Within RPBE//rev-vdW-DF2, the reaction CoCp2* → Co(Cp)* + (Cp)* on Co/Si-terminated CoSi(100) precovered with 6.4 Cl per nm² (simulation cell of 1.56 nm² in the surface plane) (remark: the clean surface's value is doubtful; DFT didn't follow the whole path; it binds differently on the clean surface) is found to have an energy of the transition state less that on the clean surface, both relative to the gas of 0.69 eV.
Within r2SCAN ΔSCF on r2SCAN+rVV10 geometries, a C atom (in CH3; bonded to 3 H, and to Ga of the surface; one of 2 alike) of reacted GaMe3 (split into CH3Ga (on Ga and N) and 2 × CH3 (on Ga)) on clean GaN(10-10) slab (adsorbate coverage of 1.01 per nm²) (remark: not checked against measurements; other products may be lower) is found to have a core-level C 1s binding-energy shift (relative to C bonded to 3 H and Ga in gaseous GaMe3) of -1.18 eV, an initial-state part of the C 1s shift (relative to C bonded to 3 H and Ga in gaseous GaMe3) of 0.39 eV and a final-state (screening) part of the C 1s shift (relative to C bonded to 3 H and Ga in gaseous GaMe3) of -1.57 eV.
Within r2SCAN, a free-standing 1.86 nm thick (100) film of AlSc (space group #221) (11-atomic-layer slab with two Al-terminated surfaces) (remark: this method missed its lab check on elements' work functions) is found to have a work function of 3.83 eV.
The K(Al) defect in AlN (aluminum nitride) (charge -1, spin 1/2, about Cs symmetry, nucleus: Al with 4 N at 1.87 to 1.90 Å, 4.48 Å from the atom with the most spin, mean of 2 alike) was studied in PBEsol on HSE06 geometries (remark: the sign means little, as η is near 1), where its quadrupole coupling eQVzz/h of ²⁷Al equals -2.47 MHz.
polar o-Hf0.5Zr0.5O2 with 3.12% of the cations replaced by Sr and 1.56% of the O sites left vacant as compensation (epitaxially strained to the (001) plane of the polar phase at -3% biaxial strain, in its own lowest-energy orientation, single Zr16Hf15SrO63 SQS) was studied in r2SCAN+rVV10 (remark: not checked against measurements), where its energy relative to the polar Pca21 film equals -61.8 meV per formula unit.
Within HSE06, polar orthorhombic (Pca21) ZrO2 with Y on 6.25% of the cation sites and Cl on 3.12% of the anion sites (zero external stress, random alloy modelled by one Zr30Y2O62Cl2 SQS) (remark: not checked against measurements) is found to have a lattice constant a of 5.312 Å, a lattice constant b of 5.111 Å and a lattice constant c of 5.126 Å.
The (V(Ti) + H(i)) complex in TiSi2 (titanium disilicide) (space group #70) (a shortest, b intermediate, c longest) was studied in PBEsol + defect scattering theory (remark: not checked against measurements), where its residual resistivity in the dilute limit (averaged over directions) equals 30.9 μΩ cm per at.%.
the gas-phase TS for protolytic formation of Al(CH3)2(PH2) from Al(CH3)2Cl and PH3 with release of HCl (on the singlet potential energy surface) was studied in ωB97X-D3(BJ), where its H-Cl distance (forming bond) equals 1.43 Å and its H-Cl Mayer bond order (forming bond) equals 0.63.
The band of the skeletal bend at N bonded to two C and two Ru (mixed with the rock of CH3 bonded to N; symmetric Ru-N stretch of N bonded to two C and two Ru; the highest in wavenumber of 3 such; one mode per cell) at the reacting site before the step NMe2* → MeN=CH2* + H* (earlier: NMe2 is adsorbed alone) on bare Ru(0001) (1.0 nm² cell) was studied in PBEsol (remark: not checked against measurements), where its infrared intensity (per cell, field normal to the surface) equals 0.2 km/mol.
Within r2SCAN+rVV10//rev-vdW-DF2, the reaction Al(C2H5)(Cp)* → Al(Cp)* + C2H5* on Al-terminated Ni2Al3(10-11) (remark: the same calculation in rev-vdW-DF2 missed its lab check; an adsorbate's ring lies on the surface, and has nearly left its metal; the barrier may be far too high, as the path may not begin at the reactant's lowest pose) is found to have an activation barrier from the adsorbed reactant of 0.70 eV.
A Zn atom (bonded to 4 O; to 5 O without the defect; 2.57 Å from the defect) at an O vacancy (charge 0; the missing O was bonded to 2 In and 2 Zn; nearest metals Zn at 1.6 Å, In at 1.9 Å, In at 2.4 Å, Zn at 2.6 Å and Ga at 3.3 Å) in a-InGaZnO (In:Ga:Zn = 1:1:2) was studied in r2SCAN (remark: not checked against measurements; a learned potential made the glass; with the core hole its sign may differ), where its initial-state Zn 1s binding-energy shift (relative to its element's mean in the defect-free film) equals 0.68 eV and its initial-state Zn 1s binding-energy shift (relative to the same atom without the defect) equals 0.27 eV.
The W(Al) defect in zinc-blende aluminum phosphide (q = +1, 2 unpaired spins) was studied in r2SCAN + T-matrix (remark: not checked against measurements; the defect's scattering is probably a little low; a charged defect's resonance can depend on the cell's size; leaves out scattering by the defect's spin or reorientation), where its lowest resonant phonon-scattering frequency (sharp or broad, from the scattering phase shifts) equals 2.4 THz.
Within HSE06, V_As near the HfO2/InAs(001) interface (In-terminated InAs) (InAs side of interface 1 (upper cation-terminated (001) face, against HfO2), 1.9 Å deep, coordinated by 4 In) (remark: one site in one model; not converged with the cell's size; this method missed its lab check; includes rebonding) is found to have a mass-weighted displacement ΔQ between the charge states (+3/+1) of 19.0 amu^½ Å.
Within PBEsol at r2SCAN's lattice, the (H(i) + Y(Hf)) complex in ferroelectric orthorhombic hafnia (charge state -2, C1 symmetry) is found to have a mean distance from H to 2 Hf neighbours (for the defect's H, 96-site cell, one k-point) of 2.031 Å.
Within LC-ωPBE-D3(BJ)/SMD//B3LYP-D4, the aqueous oxidation of the Si-C bond of Si(OH)F2-CH2SiH3 (a cluster model of SiC or SiCO) by H2O2 with F⁻ (3 further explicit waters, etchant at 1 mol/L, its parts already together, multistep oxidation) (remark: this method missed its lab check; the change with temperature is unreliable) is found to have a log10 of the Eyring rate per bond in s⁻¹ (80 °C, 1 mol/L of preassociated etchant) of -10.5.
Within HSE06 ΔSCF on r2SCAN+rVV10 geometries, an F atom (in HF, which has no bond to the surface; bonded to H; donating an H bond to F) of reacted F2 (split into HF (with H from the slab, with no bond to the surface) and F (on Ge)) on Ge(100)-(2×1), with one H on each dimer atom (coverage 0.78 per nm²) (remark: other products may be lower) is found to have a core-level F 1s binding energy (from the vacuum level of the adsorbate-free surface, calibrated to one measured line) of 690.59 eV.